Relaxed structures from a DFT study of Ta at the Σ7 (111) twist grain boundary in fcc Cu

They can include metastable forms and reference structures, such as a clean host or a free molecule. Learned potentials proposed many of the starting structures, and made any amorphous part.

A periodic cell (Cu272Ta), relaxed in r2SCAN with the first 42 atoms held:
273
Lattice="10.0342 5.7932 0 -10.0342 5.7932 0 0.9193 1.8469 27.0566" pbc="T T T"
Cu -2.649 2.04 0.041
Cu -4.966 2.892 0.038
Cu 1.723 2.892 0.038
Cu -0.711 3.716 0.015
Cu 5.978 3.716 0.015
Cu -7.898 6.226 0.034
Cu -1.209 6.226 0.034
Cu 5.481 6.226 0.034
Cu -5.994 7.833 0.041
Cu 0.696 7.833 0.041
Cu -1.621 8.685 0.038
Cu 2.634 9.509 0.015
Cu -0.296 1.278 0.087
Cu -3.052 4.601 0.088
Cu 3.637 4.601 0.088
Cu -5.489 5.315 0.107
Cu 1.201 5.315 0.107
Cu 7.89 5.315 0.107
Cu -3.64 7.071 0.087
Cu 3.049 7.071 0.087
Cu 0.293 10.394 0.088
Cu 1.228 2.668 24.914
Cu -2.705 5.989 24.91
Cu 3.984 5.988 24.91
Cu -4.551 7.746 24.891
Cu 2.138 7.746 24.891
Cu 8.828 7.746 24.891
Cu -2.117 8.461 24.914
Cu 4.572 8.461 24.914
Cu 0.64 11.782 24.91
Cu 3.565 3.552 24.982
Cu -0.69 4.374 24.962
Cu -5.063 5.232 24.956
Cu 1.626 5.232 24.956
Cu -6.964 6.836 24.963
Cu -0.274 6.836 24.963
Cu 6.415 6.836 24.963
Cu 0.22 9.345 24.982
Cu 6.91 9.345 24.982
Cu -4.034 10.167 24.962
Cu 2.655 10.167 24.962
Cu -1.718 11.024 24.956
Cu 2.63 1.786 2.119
Cu 0.249 2.63 2.109
Cu -2.14 3.432 2.104
Cu 4.549 3.434 2.106
Cu -4.524 4.265 2.13
Cu 2.167 4.265 2.132
Cu -6.941 5.097 2.114
Cu -0.251 5.097 2.113
Cu 6.437 5.096 2.114
Cu -9.317 5.942 2.127
Cu -2.627 5.943 2.126
Cu 4.062 5.941 2.128
Cu 1.667 6.748 2.132
Cu 8.354 6.749 2.131
Cu -5.024 6.75 2.131
Cu -0.712 7.579 2.118
Cu 5.976 7.578 2.118
Cu -3.096 8.425 2.108
Cu 3.593 8.424 2.109
Cu 1.205 9.228 2.106
Cu -1.178 10.057 2.131
Cu 1.196 1.514 4.179
Cu -1.191 2.336 4.176
Cu -3.58 3.162 4.174
Cu 3.111 3.162 4.182
Cu -5.973 3.994 4.179
Cu 0.718 3.994 4.178
Cu -1.676 4.815 4.17
Cu 5.014 4.817 4.178
Cu -4.058 5.648 4.181
Cu 2.631 5.646 4.188
Cu 9.318 5.646 4.184
Cu -6.453 6.474 4.181
Cu 0.238 6.471 4.181
Cu 6.924 6.47 4.181
Cu -2.149 7.308 4.178
Cu 4.54 7.307 4.179
Cu -4.536 8.131 4.176
Cu 2.153 8.131 4.176
Cu -0.233 8.954 4.18
Cu -2.627 9.788 4.178
Cu 1.67 10.611 4.175
Cu -0.242 1.231 6.238
Cu 1.67 2.885 6.241
Cu -0.721 3.712 6.237
Cu -3.111 4.539 6.236
Cu 3.581 4.539 6.246
Cu -5.494 5.371 6.234
Cu 1.194 5.366 6.244
Cu 7.881 5.367 6.242
Cu -7.888 6.196 6.238
Cu -1.198 6.19 6.227
Cu 5.489 6.195 6.24
Cu -3.585 7.026 6.239
Cu 3.102 7.025 6.241
Cu 0.715 7.849 6.242
Cu -5.974 7.852 6.244
Cu 7.399 7.851 6.231
Cu -1.675 8.679 6.24
Cu 5.012 8.679 6.24
Cu -4.065 9.508 6.24
Cu 2.623 9.508 6.239
Cu 0.235 10.332 6.239
Cu 0.23 2.607 8.301
Cu -2.163 3.432 8.294
Cu 4.533 3.436 8.31
Cu -4.548 4.261 8.298
Cu 2.146 4.254 8.308
Cu -6.925 5.093 8.289
Cu -0.241 5.087 8.297
Cu 6.448 5.095 8.304
Cu -2.633 5.913 8.288
Cu 4.051 5.918 8.3
Cu 1.667 6.745 8.309
Cu -5.016 6.75 8.302
Cu 8.352 6.753 8.29
Cu -7.41 7.568 8.304
Cu -0.726 7.559 8.288
Cu 5.961 7.572 8.299
Cu -3.114 8.407 8.303
Cu 3.569 8.405 8.304
Cu 1.185 9.225 8.302
Cu -1.201 10.051 8.302
Cu 0.711 11.709 8.294
Cu -1.675 4.809 10.343
Cu -2.176 7.286 10.338
Cu 1.175 1.503 10.352
Cu -1.221 2.348 10.361
Cu -3.602 3.146 10.365
Cu 3.094 3.136 10.379
Cu 0.709 3.978 10.369
Cu 5.017 4.818 10.356
Cu -4.064 5.625 10.352
Cu 2.619 5.622 10.359
Cu -6.429 6.469 10.36
Cu 0.243 6.453 10.365
Cu 6.922 6.481 10.364
Cu 4.512 7.304 10.353
Cu -4.548 8.133 10.383
Cu 2.133 8.129 10.385
Cu -0.258 8.92 10.366
Cu -2.636 9.782 10.371
Cu 4.06 9.781 10.363
Cu 1.678 10.607 10.353
Cu -0.735 11.429 10.351
Cu -0.704 3.763 12.445
Cu -3.059 4.494 12.396
Cu 3.631 4.493 12.401
Cu 7.832 5.386 12.445
Cu -1.223 6.233 12.371
Cu -7.837 6.267 12.374
Cu 5.45 6.258 12.385
Cu -3.663 6.943 12.407
Cu 3.046 6.954 12.409
Cu 9.734 7.045 12.383
Cu -1.781 8.628 12.433
Cu 5.001 8.665 12.449
Cu 1.627 2.874 12.456
Cu -5.485 5.328 12.455
Cu 1.217 5.308 12.46
Cu 0.704 7.772 12.472
Cu -5.957 7.87 12.477
Cu 7.397 7.859 12.474
Cu -4.051 9.538 12.455
Cu 2.695 9.481 12.457
Ta 0.261 10.29 12.558
Cu 0.281 1.613 14.642
Cu 2.64 2.384 14.596
Cu -1.727 3.255 14.585
Cu 0.699 4.064 14.569
Cu 3.045 4.95 14.635
Cu -3.641 4.958 14.633
Cu -5.498 6.575 14.584
Cu 1.197 6.57 14.597
Cu 7.902 6.588 14.598
Cu -3.057 7.431 14.635
Cu 3.638 7.421 14.642
Cu -0.694 8.23 14.589
Cu 5.993 8.181 14.599
Cu -5.071 9.038 14.595
Cu 1.633 9.027 14.614
Cu -2.615 9.868 14.557
Cu 4.063 9.859 14.577
Cu 2.107 11.438 14.65
Cu -1.208 5.687 14.659
Cu 5.491 5.664 14.658
Cu -0.317 10.769 14.885
Cu -0.257 3.001 16.666
Cu 2.131 3.795 16.66
Cu -2.175 4.631 16.688
Cu 4.517 4.625 16.689
Cu -6.445 5.46 16.673
Cu 0.241 5.463 16.672
Cu 6.942 5.457 16.675
Cu -4.073 6.304 16.681
Cu 2.621 6.304 16.681
Cu -8.367 7.108 16.695
Cu -1.679 7.109 16.689
Cu 5.023 7.107 16.69
Cu -5.99 7.937 16.675
Cu 0.704 7.939 16.687
Cu 7.394 7.953 16.681
Cu -3.607 8.783 16.665
Cu 3.103 8.777 16.683
Cu -1.233 9.565 16.748
Cu 5.479 9.594 16.668
Cu 9.296 6.349 16.784
Cu 1.196 10.413 16.757
Cu 1.177 2.71 18.741
Cu -3.123 3.536 18.75
Cu 3.565 3.529 18.743
Cu -0.729 4.371 18.742
Cu 5.961 4.361 18.745
Cu -5.023 5.189 18.745
Cu 1.664 5.189 18.737
Cu 4.051 6.015 18.746
Cu -6.94 6.839 18.75
Cu -0.253 6.844 18.749
Cu 6.444 6.843 18.749
Cu -4.559 7.674 18.74
Cu 2.14 7.675 18.746
Cu 4.535 8.496 18.748
Cu -2.646 6.014 18.752
Cu 8.82 7.701 18.778
Cu -2.178 8.488 18.765
Cu 0.225 9.319 18.777
Cu 2.631 10.152 18.764
Cu -1.684 10.982 18.774
Cu 0.71 11.811 18.781
Cu -1.691 3.27 20.823
Cu 0.704 4.095 20.809
Cu -3.598 4.915 20.819
Cu 3.092 4.914 20.811
Cu -1.213 5.742 20.812
Cu 5.478 5.739 20.812
Cu -5.516 6.572 20.809
Cu 1.175 6.574 20.806
Cu 7.865 6.576 20.82
Cu -3.13 7.396 20.811
Cu 3.569 7.398 20.804
Cu 10.257 7.402 20.816
Cu -7.428 8.227 20.811
Cu -0.74 8.226 20.825
Cu 5.957 8.226 20.82
Cu -5.037 9.052 20.81
Cu 1.659 9.05 20.823
Cu -2.642 9.883 20.82
Cu 4.055 9.883 20.815
Cu -0.252 10.708 20.835
Cu 2.137 11.531 20.823
Cu -0.242 2.999 22.865
Cu 2.139 3.827 22.887
Cu -2.161 4.633 22.891
Cu 4.527 4.63 22.886
Cu 0.22 5.477 22.876
Cu 6.908 5.476 22.88
Cu -4.09 6.304 22.866
Cu 2.601 6.304 22.861
Cu -8.381 7.114 22.871
Cu -1.695 7.113 22.87
Cu 4.996 7.113 22.868
Cu -6.007 7.957 22.88
Cu 0.684 7.955 22.884
Cu 7.374 7.959 22.886
Cu -3.59 8.79 22.865
Cu 3.104 8.788 22.865
Cu -1.207 9.619 22.897
Cu 5.485 9.62 22.891
Cu 1.186 10.422 22.893
Cu 3.567 11.267 22.88
Cu -0.744 12.099 22.871

A periodic cell (Cu272Ta), relaxed in r2SCAN with the first 42 atoms held:
273
Lattice="10.0342 5.7932 0 -10.0342 5.7932 0 0.9193 1.8469 27.0566" pbc="T T T"
Cu -2.649 2.04 0.041
Cu -4.966 2.892 0.038
Cu 1.723 2.892 0.038
Cu -0.711 3.716 0.015
Cu 5.978 3.716 0.015
Cu -7.898 6.226 0.034
Cu -1.209 6.226 0.034
Cu 5.481 6.226 0.034
Cu -5.994 7.833 0.041
Cu 0.696 7.833 0.041
Cu -1.621 8.685 0.038
Cu 2.634 9.509 0.015
Cu -0.296 1.278 0.087
Cu -3.052 4.601 0.088
Cu 3.637 4.601 0.088
Cu -5.489 5.315 0.107
Cu 1.201 5.315 0.107
Cu 7.89 5.315 0.107
Cu -3.64 7.071 0.087
Cu 3.049 7.071 0.087
Cu 0.293 10.394 0.088
Cu 1.228 2.668 24.914
Cu -2.705 5.989 24.91
Cu 3.984 5.988 24.91
Cu -4.551 7.746 24.891
Cu 2.138 7.746 24.891
Cu 8.828 7.746 24.891
Cu -2.117 8.461 24.914
Cu 4.572 8.461 24.914
Cu 0.64 11.782 24.91
Cu 3.565 3.552 24.982
Cu -0.69 4.374 24.962
Cu -5.063 5.232 24.956
Cu 1.626 5.232 24.956
Cu -6.964 6.836 24.963
Cu -0.274 6.836 24.963
Cu 6.415 6.836 24.963
Cu 0.22 9.345 24.982
Cu 6.91 9.345 24.982
Cu -4.034 10.167 24.962
Cu 2.655 10.167 24.962
Cu -1.718 11.024 24.956
Cu 2.637 1.785 2.118
Cu 0.255 2.631 2.109
Cu -2.134 3.435 2.106
Cu 4.556 3.434 2.107
Cu -4.517 4.267 2.133
Cu 2.173 4.263 2.129
Cu -6.937 5.097 2.113
Cu -0.246 5.096 2.114
Cu 6.443 5.097 2.113
Cu -9.314 5.941 2.126
Cu -2.622 5.942 2.131
Cu 4.068 5.942 2.127
Cu -5.018 6.749 2.134
Cu 1.671 6.749 2.129
Cu 8.361 6.75 2.129
Cu -0.71 7.579 2.117
Cu 5.983 7.58 2.116
Cu -3.091 8.424 2.111
Cu 3.599 8.426 2.107
Cu 1.208 9.228 2.105
Cu -1.174 10.058 2.134
Cu 1.205 1.51 4.176
Cu -1.179 2.339 4.174
Cu -3.565 3.164 4.18
Cu 3.123 3.159 4.179
Cu -5.961 3.997 4.177
Cu 0.73 3.994 4.176
Cu -1.664 4.82 4.178
Cu 5.027 4.818 4.176
Cu -4.05 5.649 4.192
Cu 2.639 5.646 4.179
Cu 9.326 5.649 4.186
Cu -6.443 6.471 4.185
Cu 0.245 6.473 4.179
Cu 6.938 6.474 4.18
Cu -2.14 7.308 4.183
Cu 4.552 7.31 4.172
Cu -4.525 8.13 4.181
Cu 2.163 8.132 4.169
Cu -0.226 8.955 4.18
Cu -2.619 9.789 4.183
Cu 1.677 10.612 4.175
Cu -0.227 1.233 6.24
Cu -2.608 2.061 6.24
Cu 1.683 2.875 6.231
Cu -0.701 3.716 6.237
Cu -3.091 4.542 6.246
Cu 3.596 4.537 6.233
Cu 1.207 5.367 6.235
Cu 7.895 5.371 6.247
Cu -7.875 6.193 6.243
Cu -1.183 6.198 6.244
Cu 5.509 6.199 6.231
Cu -3.571 7.027 6.25
Cu 3.119 7.027 6.223
Cu -5.96 7.848 6.247
Cu 0.728 7.853 6.234
Cu -1.663 8.681 6.247
Cu 5.033 8.682 6.233
Cu -4.051 9.508 6.246
Cu 2.637 9.51 6.231
Cu 0.244 10.337 6.239
Cu -5.482 5.37 6.251
Cu 0.248 2.607 8.305
Cu -2.128 3.441 8.305
Cu 4.548 3.434 8.311
Cu 2.156 4.233 8.271
Cu -4.523 4.26 8.307
Cu -6.916 5.092 8.305
Cu -0.218 5.094 8.304
Cu 6.464 5.097 8.306
Cu -2.613 5.92 8.307
Cu 4.079 5.918 8.27
Cu -5 6.748 8.318
Cu 1.685 6.749 8.278
Cu 8.38 6.748 8.311
Cu -7.392 7.563 8.31
Cu -0.703 7.574 8.308
Cu 6.003 7.577 8.288
Cu -3.099 8.407 8.314
Cu 3.595 8.41 8.276
Cu 1.192 9.243 8.286
Cu -1.188 10.055 8.312
Cu 0.724 11.714 8.3
Cu 2.632 5.578 10.261
Cu 4.572 7.311 10.29
Cu 2.138 8.16 10.3
Cu 1.199 1.504 10.363
Cu -1.183 2.336 10.383
Cu 3.115 3.136 10.385
Cu -3.559 3.153 10.37
Cu 0.731 3.977 10.37
Cu -1.638 4.823 10.363
Cu 5.038 4.824 10.358
Cu -4.041 5.624 10.37
Cu -6.419 6.467 10.379
Cu 0.283 6.473 10.377
Cu 6.961 6.47 10.382
Cu -2.143 7.303 10.363
Cu -4.531 8.135 10.391
Cu -0.234 8.94 10.387
Cu -2.62 9.786 10.377
Cu 4.076 9.783 10.364
Cu 1.693 10.615 10.361
Cu -0.701 11.417 10.369
Cu 3.061 6.947 12.146
Cu -3.018 4.504 12.413
Cu 3.658 4.522 12.412
Cu -7.858 6.236 12.391
Cu -1.159 6.259 12.394
Cu 5.486 6.279 12.405
Cu -3.611 6.971 12.409
Cu 9.771 6.962 12.411
Cu 4.999 8.689 12.436
Cu 0.321 10.289 12.419
Cu 1.645 2.878 12.461
Cu -0.671 3.735 12.452
Cu -5.458 5.349 12.455
Cu 1.246 5.335 12.456
Cu 7.912 5.344 12.469
Cu 0.759 7.847 12.494
Cu -5.964 7.86 12.48
Cu 7.435 7.856 12.475
Cu -1.7 8.68 12.451
Cu -4.025 9.535 12.456
Cu 2.674 9.483 12.46
Ta 3.58 7.42 14.482
Cu 2.621 2.354 14.606
Cu -1.707 3.253 14.597
Cu 0.687 4.06 14.576
Cu -3.669 4.959 14.636
Cu 1.114 6.529 14.611
Cu -5.497 6.609 14.591
Cu 7.869 6.587 14.599
Cu -0.727 8.167 14.597
Cu 6.022 8.223 14.595
Cu -5.084 9.047 14.588
Cu 1.544 9.083 14.612
Cu -2.632 9.842 14.575
Cu 4.027 9.939 14.577
Cu -0.343 10.764 14.637
Cu 0.259 1.634 14.659
Cu 3.019 4.87 14.66
Cu -1.273 5.661 14.664
Cu 5.513 5.65 14.68
Cu -3.087 7.428 14.654
Cu 2.09 11.476 14.676
Cu -0.282 2.986 16.686
Cu 2.101 3.783 16.689
Cu -2.202 4.62 16.698
Cu 4.495 4.627 16.698
Cu 0.207 5.443 16.689
Cu -6.47 5.471 16.685
Cu 6.927 5.456 16.692
Cu -4.093 6.302 16.691
Cu 2.587 6.285 16.695
Cu 9.294 6.299 16.699
Cu -8.386 7.116 16.708
Cu -1.695 7.106 16.696
Cu 4.999 7.11 16.696
Cu -6.002 7.948 16.683
Cu 0.687 7.937 16.681
Cu 7.382 7.938 16.688
Cu -3.619 8.79 16.673
Cu 3.066 8.795 16.68
Cu -1.224 9.586 16.669
Cu 5.455 9.589 16.667
Cu 1.147 10.43 16.712
Cu 5.946 4.364 18.749
Cu -5.044 5.189 18.746
Cu -4.567 7.679 18.744
Cu 2.121 7.674 18.748
Cu -2.179 8.498 18.741
Cu 4.508 8.501 18.748
Cu 1.159 2.707 18.757
Cu -3.143 3.528 18.752
Cu 3.551 3.533 18.754
Cu -0.751 4.36 18.754
Cu 1.641 5.18 18.763
Cu -2.66 6.014 18.752
Cu 4.032 6.016 18.757
Cu -6.953 6.846 18.755
Cu -0.265 6.838 18.751
Cu 6.429 6.841 18.764
Cu 8.808 7.671 18.753
Cu 0.209 9.319 18.752
Cu 2.599 10.164 18.762
Cu -1.693 10.978 18.752
Cu 0.69 11.811 18.764
Cu -1.702 3.257 20.817
Cu 0.689 4.089 20.823
Cu -3.608 4.914 20.819
Cu 3.081 4.915 20.82
Cu -1.224 5.739 20.815
Cu 5.467 5.738 20.816
Cu -5.523 6.574 20.811
Cu 1.164 6.574 20.813
Cu 7.857 6.57 20.821
Cu -3.134 7.398 20.805
Cu 3.556 7.399 20.809
Cu 10.244 7.398 20.812
Cu -7.438 8.227 20.819
Cu -0.748 8.226 20.815
Cu 5.941 8.226 20.818
Cu -5.045 9.051 20.815
Cu 1.645 9.051 20.815
Cu -2.651 9.883 20.81
Cu 4.039 9.885 20.812
Cu -0.263 10.707 20.819
Cu 2.123 11.536 20.825
Cu -0.251 2.995 22.868
Cu 2.134 3.827 22.89
Cu -2.167 4.629 22.889
Cu 4.524 4.629 22.888
Cu 0.214 5.476 22.878
Cu 6.903 5.473 22.878
Cu -4.093 6.304 22.865
Cu 2.595 6.304 22.867
Cu -8.389 7.115 22.873
Cu -1.7 7.113 22.868
Cu 4.99 7.112 22.87
Cu -6.011 7.957 22.885
Cu 0.678 7.956 22.884
Cu 7.366 7.957 22.884
Cu -3.593 8.788 22.862
Cu 3.096 8.79 22.864
Cu -1.212 9.619 22.89
Cu 5.477 9.619 22.89
Cu 1.179 10.421 22.888
Cu 3.561 11.268 22.878
Cu -0.748 12.096 22.87

A periodic cell (Cu272Ta), relaxed in r2SCAN with the first 42 atoms held:
273
Lattice="10.0342 5.7932 0 -10.0342 5.7932 0 0.9193 1.8469 27.0566" pbc="T T T"
Cu -2.649 2.04 0.041
Cu -4.966 2.892 0.038
Cu 1.723 2.892 0.038
Cu -0.711 3.716 0.015
Cu 5.978 3.716 0.015
Cu -7.898 6.226 0.034
Cu -1.209 6.226 0.034
Cu 5.481 6.226 0.034
Cu -5.994 7.833 0.041
Cu 0.696 7.833 0.041
Cu -1.621 8.685 0.038
Cu 2.634 9.509 0.015
Cu -0.296 1.278 0.087
Cu -3.052 4.601 0.088
Cu 3.637 4.601 0.088
Cu -5.489 5.315 0.107
Cu 1.201 5.315 0.107
Cu 7.89 5.315 0.107
Cu -3.64 7.071 0.087
Cu 3.049 7.071 0.087
Cu 0.293 10.394 0.088
Cu 1.228 2.668 24.914
Cu -2.705 5.989 24.91
Cu 3.984 5.988 24.91
Cu -4.551 7.746 24.891
Cu 2.138 7.746 24.891
Cu 8.828 7.746 24.891
Cu -2.117 8.461 24.914
Cu 4.572 8.461 24.914
Cu 0.64 11.782 24.91
Cu 3.565 3.552 24.982
Cu -0.69 4.374 24.962
Cu -5.063 5.232 24.956
Cu 1.626 5.232 24.956
Cu -6.964 6.836 24.963
Cu -0.274 6.836 24.963
Cu 6.415 6.836 24.963
Cu 0.22 9.345 24.982
Cu 6.91 9.345 24.982
Cu -4.034 10.167 24.962
Cu 2.655 10.167 24.962
Cu -1.718 11.024 24.956
Cu 2.633 1.785 2.118
Cu 0.251 2.629 2.106
Cu -2.139 3.435 2.103
Cu 4.552 3.434 2.106
Cu -4.52 4.266 2.133
Cu 2.17 4.265 2.133
Cu -6.939 5.097 2.112
Cu -0.249 5.097 2.111
Cu 6.44 5.096 2.114
Cu -9.316 5.942 2.127
Cu -2.626 5.942 2.128
Cu 4.065 5.941 2.13
Cu 1.669 6.748 2.131
Cu 8.357 6.749 2.131
Cu -5.021 6.75 2.132
Cu -0.711 7.579 2.117
Cu 5.977 7.579 2.117
Cu -3.093 8.424 2.109
Cu 3.596 8.424 2.107
Cu 1.207 9.226 2.105
Cu -1.177 10.057 2.133
Cu 1.2 1.512 4.178
Cu -1.189 2.34 4.171
Cu -3.574 3.161 4.18
Cu 3.117 3.16 4.181
Cu -5.967 3.995 4.176
Cu 0.721 3.991 4.174
Cu -1.668 4.819 4.171
Cu 5.02 4.816 4.178
Cu -4.056 5.65 4.187
Cu 2.635 5.646 4.186
Cu 9.321 5.646 4.186
Cu -6.448 6.472 4.181
Cu 0.241 6.472 4.18
Cu 6.93 6.472 4.181
Cu -2.144 7.308 4.179
Cu 4.545 7.307 4.178
Cu -4.531 8.132 4.179
Cu 2.159 8.13 4.174
Cu -0.229 8.953 4.179
Cu -2.624 9.786 4.182
Cu 1.673 10.61 4.173
Cu -0.241 1.235 6.229
Cu 1.677 2.881 6.239
Cu -0.714 3.715 6.238
Cu -3.097 4.542 6.231
Cu 3.588 4.537 6.244
Cu -5.49 5.369 6.242
Cu 1.199 5.36 6.232
Cu 7.886 5.367 6.246
Cu -7.882 6.195 6.235
Cu -1.19 6.195 6.239
Cu 5.497 6.195 6.24
Cu -3.579 7.027 6.244
Cu 3.11 7.023 6.239
Cu -5.967 7.848 6.244
Cu 0.722 7.848 6.238
Cu 7.41 7.85 6.242
Cu -1.668 8.678 6.243
Cu 5.021 8.679 6.238
Cu -4.059 9.507 6.246
Cu 2.631 9.507 6.233
Cu 0.24 10.331 6.238
Cu 0.234 2.609 8.295
Cu -2.15 3.438 8.301
Cu 4.54 3.429 8.31
Cu 2.153 4.246 8.299
Cu -4.524 4.261 8.286
Cu -6.922 5.092 8.293
Cu -0.23 5.09 8.3
Cu 6.452 5.093 8.307
Cu -2.622 5.921 8.297
Cu 4.061 5.915 8.301
Cu -5.01 6.743 8.312
Cu 1.673 6.73 8.286
Cu 8.361 6.749 8.303
Cu -7.401 7.562 8.307
Cu -0.709 7.571 8.307
Cu 5.972 7.572 8.305
Cu -3.106 8.407 8.307
Cu 3.582 8.401 8.291
Cu 1.192 9.226 8.294
Cu -1.192 10.051 8.308
Cu 0.709 11.719 8.276
Cu 1.175 1.514 10.343
Cu 2.628 5.601 10.346
Cu 2.139 8.102 10.346
Cu 4.085 9.784 10.343
Cu 1.664 10.618 10.328
Cu -0.726 11.43 10.347
Cu -1.202 2.342 10.373
Cu -3.574 3.147 10.37
Cu 3.101 3.127 10.379
Cu 0.717 3.982 10.366
Cu -1.656 4.817 10.351
Cu 5.023 4.813 10.359
Cu -4.043 5.627 10.359
Cu -6.432 6.455 10.387
Cu 0.255 6.46 10.374
Cu 6.94 6.473 10.374
Cu -2.153 7.306 10.351
Cu 4.529 7.305 10.358
Cu -4.544 8.127 10.379
Cu -0.239 8.933 10.385
Cu -2.627 9.782 10.374
Cu -0.688 3.73 12.45
Cu -3.029 4.492 12.412
Cu 3.646 4.454 12.408
Cu -1.215 6.232 12.381
Cu 5.491 6.234 12.384
Cu -7.899 6.298 12.382
Cu 3.068 6.896 12.384
Cu -3.595 6.997 12.393
Cu 9.749 6.981 12.397
Cu 0.23 10.332 12.394
Cu 1.629 2.911 12.451
Cu 1.2 5.345 12.462
Cu -5.402 5.352 12.484
Cu 7.87 5.355 12.46
Cu -5.958 7.832 12.482
Cu 0.677 7.83 12.503
Cu 7.432 7.84 12.48
Cu -1.714 8.685 12.462
Cu 5.048 8.655 12.458
Cu -4.036 9.52 12.453
Ta 2.653 9.508 12.514
Cu 0.287 1.628 14.641
Cu 2.637 2.391 14.592
Cu -1.727 3.242 14.592
Cu 0.699 4.069 14.572
Cu 3.036 4.971 14.63
Cu -5.492 6.587 14.607
Cu 1.174 6.571 14.61
Cu 7.884 6.576 14.596
Cu -3.081 7.43 14.647
Cu 3.592 7.476 14.615
Cu -0.736 8.173 14.617
Cu 5.992 8.18 14.62
Cu -5.085 9.052 14.59
Cu -2.653 9.872 14.573
Cu 4.093 9.882 14.649
Cu -0.305 10.749 14.648
Cu -3.634 4.953 14.652
Cu -1.224 5.668 14.662
Cu 5.456 5.685 14.667
Cu 1.548 9.021 14.717
Cu 2.142 11.435 14.655
Cu -0.262 2.989 16.669
Cu 2.126 3.804 16.661
Cu -2.178 4.621 16.7
Cu 4.503 4.635 16.691
Cu -6.456 5.468 16.703
Cu 0.231 5.453 16.681
Cu 6.92 5.462 16.674
Cu -4.082 6.299 16.695
Cu 2.611 6.308 16.687
Cu 9.302 6.306 16.69
Cu -8.369 7.117 16.69
Cu -1.694 7.104 16.7
Cu 4.998 7.117 16.692
Cu -5.994 7.948 16.678
Cu 0.673 7.921 16.737
Cu 7.389 7.94 16.687
Cu -3.614 8.789 16.671
Cu 3.081 8.787 16.705
Cu -1.222 9.59 16.672
Cu 5.488 9.592 16.71
Cu 1.158 10.433 16.728
Cu 1.174 2.715 18.741
Cu 3.559 3.535 18.744
Cu -0.736 4.361 18.748
Cu 5.953 4.366 18.742
Cu 1.656 5.191 18.745
Cu -4.56 7.678 18.747
Cu 8.821 7.677 18.747
Cu -2.174 8.501 18.746
Cu -1.689 10.985 18.743
Cu -3.121 3.528 18.767
Cu -5.033 5.189 18.759
Cu -2.651 6.013 18.757
Cu 4.041 6.019 18.754
Cu -6.948 6.849 18.754
Cu -0.268 6.831 18.772
Cu 6.433 6.842 18.751
Cu 2.13 7.675 18.76
Cu 4.519 8.5 18.756
Cu 0.212 9.326 18.765
Cu 2.609 10.159 18.765
Cu 0.697 11.82 18.76
Cu -1.69 3.259 20.82
Cu 0.699 4.095 20.811
Cu -3.603 4.915 20.822
Cu 3.087 4.917 20.815
Cu -1.22 5.735 20.824
Cu 5.475 5.74 20.813
Cu -5.52 6.576 20.813
Cu 1.17 6.574 20.817
Cu 7.862 6.574 20.813
Cu -3.129 7.4 20.81
Cu 3.563 7.399 20.813
Cu 10.253 7.404 20.807
Cu -7.431 8.231 20.814
Cu -0.744 8.227 20.82
Cu 5.948 8.226 20.82
Cu -5.039 9.055 20.811
Cu 1.649 9.053 20.824
Cu -2.646 9.887 20.808
Cu 4.045 9.886 20.82
Cu -0.258 10.712 20.818
Cu 2.129 11.536 20.82
Cu -0.244 2.997 22.866
Cu 2.137 3.828 22.888
Cu -2.164 4.628 22.891
Cu 4.527 4.63 22.885
Cu 0.218 5.475 22.88
Cu 6.908 5.475 22.878
Cu -4.092 6.304 22.866
Cu 2.599 6.304 22.866
Cu -8.384 7.115 22.869
Cu -1.696 7.113 22.872
Cu 4.995 7.112 22.871
Cu -6.008 7.958 22.882
Cu 0.68 7.956 22.886
Cu 7.371 7.957 22.883
Cu -3.591 8.791 22.863
Cu 3.099 8.79 22.867
Cu -1.21 9.621 22.888
Cu 5.482 9.619 22.892
Cu 1.181 10.424 22.89
Cu 3.562 11.269 22.881
Cu -0.744 12.098 22.866
